Compound  Space group  System  Functional  Remark  Result
HF + Hf(OH)3(OHf(OH)3) → HfF(OH)3 + Hf(OH)4 (in water)  -  purely implicit solvation in pure water, undissociated molecules at 1 M  PBE0-D3(BJ)/SMD//B3LYP-D4  checked against only a few measurements; the continuum hydrates HF too weakly  Gibbs free energy change for the reaction at 25 °C -47.3 kJ/mol
InGaZnO4  P2/m  complex formed by H at an interstitial site and an O vacancy, cations ordered, O site, first shell of 3 In + 1 Zn with mean distance 2.12 Å, m_tot = 1 μB at q = +2 and 0 μB at q = +1, metastable (not lowest-energy) state at q = +1  HISS  one charge is never the lowest (negative U); the pair isn't bound at some charges; one vibration describes it poorly; such values missed their lab check  Huang–Rhys factor in charge state +2, starting from the geometry of charge state +1 64; effective phonon frequency ħΩ for charge state +2 in the +2/+1 configuration coordinate diagram 20 meV; Huang–Rhys factor in charge state +1, starting from the geometry of charge state +2 45; effective phonon frequency ħΩ for charge state +1 in the +2/+1 configuration coordinate diagram 19 meV; luminescence band width at 0 K for capture of a hole by the defect with charge +1 0.43 eV
ZnF2 surface with (110) orientation  -  reaction Zn(hfac)* + F* + Hhfac(g) → Zn(hfac)2* + HF(g) at a top Zn atom (originally bonded to 5 F), cell area 1.65 nm²  ωB97M-V//r2SCAN+rVV10  not checked against measurements; a state may be metastable  ΔE_rxn for the ligand-uptake step 0.45 eV
oxygen vacancy (V_O) in the vicinity of the Al2O3/Al0.25Ga0.75N(0001) interface  -  Ga-face (0001) Al0.25Ga0.75N/amorphous Al2O3 interface 1, 1.1 Å on the a-Al2O3 side, bonded to 2 Al + 1 Ga  TASK  one site in one model; a metastable level in HSE06; a lower structure may be missing; the same calculation in HSE06 missed its lab check  trap energy ET − EV for the +2/+1 transition, with respect to the Al0.25Ga0.75N valence band 2.04 eV
cementite-type Pd3P  -  r²SCAN geometry, c < a < b setting  r2SCAN + SOC  -  ballistic conductance per unit area across the (001) plane 0.431 ×10¹⁵ S/m²; ballistic conductance per unit area across the (100) plane 0.415 ×10¹⁵ S/m²; ballistic conductance per unit area across the (010) plane 0.371 ×10¹⁵ S/m²; ballistic conductance per unit area across the (110) plane 0.423 ×10¹⁵ S/m²; ballistic conductance per unit area across the (101) plane 0.421 ×10¹⁵ S/m²; ballistic conductance per unit area across the (011) plane 0.413 ×10¹⁵ S/m²
reaction Ru(acac)2(CO)* → Ru(acac)(CO)* + acac* on Ru/Si-terminated CsCl-type RuSi(110)  -  acac: acetylacetonate  optB88-vdW//rev-vdW-DF2  the same calculation in rev-vdW-DF2 missed its lab check  activation energy from the adsorbed reactant 0.32 eV
reaction SiCl2OCH(CH2N(CH3)2)(CH3)* → SiClOCH(CH2N(CH3)2)(CH3)* + Cl* on Ni/Si-terminated NiSi(010) (axes b < a < c)  -  -  rev-vdW-DF2  not checked against measurements; the surface itself rearranges  reaction energy at infinite separation of the adsorbed species -0.12 eV
wurtzite AlN with 16.7% Zn and 16.7% Hf on the cation sublattice  -  σ = 0, single SQS configuration, Al32Zn8Hf8N48  HSE06 hybrid DFT  the same calculation in r2SCAN+rVV10 missed its lab check  piezoelectric coupling coefficient kt^2 13.1 %
amorphous Si3N4 with 4.3 NH2 and 4.3 NH per nm²  -  reaction [C2H3O2]* + Hf(NMe2)4 → NMe2* + [C2H3O2]Hf(NMe2)3 (Hf(NMe2)4 = tetrakis(dimethylamido)hafnium) at a full inhibitor layer of acetic acid (bound by AcOH + NH2* → C2H3O2* + NH3; 4.3 per nm²), 1.16 nm² cell  ωB97M-V//r2SCAN+rVV10  not checked against measurements; an unconfirmed saddle; its edge-sharing tetrahedra may be unusually reactive; one patch of a glass that a learned potential made; the slab has a lower form  TS energy relative to separated reactants 0.61 eV; activation barrier from the adsorbed state 1.59 eV
α-HfSb2  -  r²SCAN geometry, c < a < b setting  LAK  -  a-axis ρ₀λ figure of merit in the constant-mean-free-path approximation 128 ×10⁻¹⁶ Ω m²; ρ₀λ product along b (constant mean free path approximation) 61.6 ×10⁻¹⁶ Ω m²; ρ₀λ product along c (constant mean free path approximation) 77.4 ×10⁻¹⁶ Ω m²; ρ0λ from the directionally averaged conductivity in the constant-mean-free-path approximation 81.2 ×10⁻¹⁶ Ω m²
gas-phase reaction V(NtBu)Cl3 → V(NtBu)Cl2 + Cl  -  -  a collision-limit estimate on PBE0-D3(BJ)  not checked against measurements  log10 k∞ (s⁻¹), upper bound, 200 °C -18.7; log10 k∞ (s⁻¹), upper bound, 300 °C -12.3; log10 k∞ (s⁻¹), upper bound, 400 °C -7.8
all-amorphous Al2O3-on-InGaZn4O7 stack  -  Ga atom (bonded to 5 O at 1.79 to 2.21 Å; 1.0 Å into the amorphous InGaZn4O7 from the interface) in a stack  HSE06 hybrid DFT  one small model of the interface  ground-state IAO charge of Ga 1.06 e
surface reaction TiCl4* + AlI2* → AlClI2* + TiCl3* on the Al-terminated γ-TiAl(110) surface  -  -  rev-vdW-DF2  further bonds break past the saddle  Ti-Cl bond length in the transition state (breaking bond) 3.90 Å; Cl-Al separation at the saddle point for the nascent bond 2.22 Å; ν_imag of the transition state (magnitude, slab frozen) 15 1/cm; q_Bader(ads) at the TS -2.19 e; E_ZPE(TS) − E_ZPE(IS) -0.02 eV
SiCl2 on OH/H-terminated Si(100)-(2×1), one of each per dimer, with the OH groups all on one side of the dimer row  -  intact molecule, surface coverage 0.85 nm^-2  r2SCAN+rVV10  not checked against measurements; at best metastable, as a reacted form is lower in r2SCAN+rVV10  energy of adsorption, negative when adsorption is favorable -1.21 eV
gas-phase reaction Pt(MeCp)(CH3)3 → Pt(MeCp)(CH3) + C2H6  -  -  ωB97M-V//PBE0-D3(BJ)  this method missed its lab check on main-group barriers  enthalpy of activation at 298 K for a single step 191.5 kJ/mol
complex of one oxygen vacancy and 2 hydrogen atoms near the a-HfO2/a-InGaZn4O7 interface  -  1.0 Å deep in a-HfO2, measured from interface 1  HSE06 hybrid DFT  one site in one model; a metastable level; this method missed its lab check  ε(+1/0) − E_VBM, a-InGaZn4O7 1.19 eV
unsupported ultrathin film of alpha-phase Al2O3 (corundum, R-3c) consisting of 8 cation layers parallel to (01-12)  -  indexed to lattice parameters 4.8, 4.8 and 13.0 Å, clean slab with relaxed in-plane lattice vectors, areas of the bulk-truncated slab  r2SCAN+rVV10  this method missed its lab check  deviation of the cation interplanar spacing d_1,2 from its bulk value (planes indexed from the surface, averaged over the two film surfaces) -9.4 %; deviation of the cation interplanar spacing d_2,3 from its bulk value (planes indexed from the surface, averaged over the two film surfaces) 2.8 %; deviation of the cation interplanar spacing d_3,4 from its bulk value (planes indexed from the surface, averaged over the two film surfaces) -0.5 %; deviation of the cation interplanar spacing d_4,5 from its bulk value (planes indexed from the surface, averaged over the two film surfaces) 0.1 %
CaSi2  R-3m  random distribution of silicon vacancies, 6.1 defects per 100 lattice sites, i.e. 9% of the Si sublattice, static lattice, directionally averaged  PBEsol + Kubo-Greenwood  not checked against measurements; over 15% unsure, as the sampled cells differ; the true value may be far higher, owing to localization; functionals differ widely on it  ρ0 294 uOhm cm; residual electrical resistivity normalized by defect concentration 49 μΩ cm per % of sites
formation of [PbF2(H2O)] from [PbF(H2O)3]⁺ and F⁻ in aqueous solution with release of 2 H2O  -  -  r2SCAN-D4/SMD//B3LYP-D4 with no outer waters  the same calculation in ωB97M-V/SMD missed its lab check; the method's mean absolute error on like measurements is 8.8 log units  log10 of the association constant at 25 °C 15.3
polar orthorhombic HfO2  Pca2_1  complex formed by an O vacancy and a Mg dopant on a Hf site, most favourable atomic arrangement for each defect charge  DD-r2SCAN  its two charges lie on unlike sites or axes; not checked against measurements  (-/2-) double acceptor level above the valence band 5.10 eV; shift per unit pressure of the (-1/-2) defect level measured from the valence band edge, ET − EV -7 meV/GPa; pressure coefficient of the depth of the (-1/-2) charge transition level below the conduction band edge 18 meV/GPa
CuAl2  I4/mcm  N interstitial migration  PBEsol on rescaled r2SCAN geometries  not checked against measurements  [001] migration barrier ΔE_mig without zero-point vibrational energy (ZPVE) 1.56 eV; diffusion barrier along [001] with r2SCAN zero-point correction 1.52 eV
hydrogen-terminated germanium (110) with one Ge-H bond per top-layer atom  -  etch step (*Ge)(*GeH)2GeH + HCl(g) → (*Ge)(*GeH)2GeCl + H2(g) (HCl replacing H), in-plane cell area of 1.36 nm²  HSE06-D3(BJ)//r2SCAN+rVV10  not checked against measurements; a state may be no true minimum  final-state energy relative to the separated reactants (products still adsorbed) -0.72 eV; desorption energy E_des of the volatile product 0.04 eV
bilayer of MoSSe (S-Mo-Se from the bottom) on MoSSe (Se-Mo-S from the bottom) in AbA AcA stacking  -  sites labeled bottom to top, uppercase for anions and lowercase for cations  HSE06-D3(BJ) on r2SCAN+rVV10 geometries  not checked against measurements; sensitive to the layer spacing, which this method didn't relax  energy relative to AbA BaB stacking 114.15 meV per unit cell
gas-phase dissociative electron attachment e⁻ + NMe2Pr → CH2NMe2 + C2H5⁻  -  parent molecule: N,N-dimethylpropylamine  ωB97M-V//ωB97X-D3(BJ)  not checked against measurements  thermochemical onset at 0 K 3.58 eV
Co at the (10-11)[1-210] symmetric tilt grain boundary in hcp Ru  -  substituting for Ru, 1.52 solute atoms per nm²  DFT-LDA  the functionals differ on the solute's moment  magnetic moment at the Co solute site 0.00 μB
gas-phase ion-pair dissociation e⁻ + WHCl5 → WCl5⁺ + H⁻ + e⁻  -  -  r2SCAN-D4//ωB97X-D3(BJ)  not checked against measurements  thermochemical onset at 0 K 9.09 eV
the Σ17 (334)[1-10] symmetric tilt grain boundary in bcc W  -  -  DFT (PBEsol)  not checked against measurements  work of separation 5.34 J m-2
SiH2F* → SiH2* + F* on Mo(321)  -  -  r2SCAN+rVV10//rev-vdW-DF2  the same calculation in rev-vdW-DF2 missed its lab check  activation energy from the adsorbed reactant 0.77 eV
polar orthorhombic (Pca21) ZrO2 with Ca on 3.12% of the cation sites and compensating vacancies on 1.56% of the O sites  -  (111) film at +1% biaxial strain, one quasi-random Zr31CaO63 cell, uniform polarization reversal with the polar and spacer layers swapping roles  r2SCAN+rVV10  -  volume per cation site at the transition state 34.34 Å³; theoretical band gap Eg (at the transition state) 4.19 eV
Si(001)-(2×1) with its surface layer replaced by Ge, otherwise H-covered  -  reaction SiHCl* → Si* + HCl(g) (elimination from an adsorbed fragment; the group's Cl leaves with one of its own H atoms) bridging neighbouring atoms of two dimers in one row (Ge and Ge), surface supercell of 2.36 nm²  r2SCAN+rVV10  -  change in activation barrier due to zero-point energy -0.09 eV; change in zero-point energy on reaction to the separated products -0.07 eV
cubic GaSb  -  Al dopant on a Ga site, neutral charge state, defect density 1×10²⁰ cm⁻³  r2SCAN + T-matrix and Boltzmann transport  this method missed its lab check  lattice thermal conductivity at 300 K with defect scattering from the mass difference only 33.1 W/mK; phonon thermal conductivity at 300 K with defect-induced force-constant changes but no mass difference 35.8 W/mK
polar orthorhombic (Pca21) HfO2 with Lu on 3.12% of the cation sites and Nb on 3.12% of the cation sites  -  zero stress, single Hf30LuNbO64 SQS, single domain, axis 1 ∥ long axis, axis 3 ∥ P (fluorite reference)  r2SCAN+rVV10  not checked against measurements  piezoelectric stress constant e33 -1.40 C/m²; piezoelectric stress constant e31 -1.67 C/m²; piezoelectric stress constant e32 -1.48 C/m²; piezoelectric stress constant e15 -0.24 C/m²; piezoelectric stress constant e24 0.66 C/m²